First-principles data

When the gas-phase reaction SiH3N(C(CH3)(NCH3))(CH3) → HMe-amd + SiH2 (HMe-amd: N,N'-dimethylacetamidine) is calculated with r²SCAN-D4//PBE0-D3(BJ) (remark: the same calculation in ωB97M-V missed its lab check on main-group barriers; the saddle lies below the separated products), the activation enthalpy at 298 K (one step) is 123.8 kJ/mol.